## cyclo[C(CHCH$_2$)CHCHCHCH]* on Rh(111)
rev-vdW-DF2 results
d(C_ads–Rh_surf), shortest: 2.11 Å
maximum C-C bond length within the adsorbate: 1.48 Å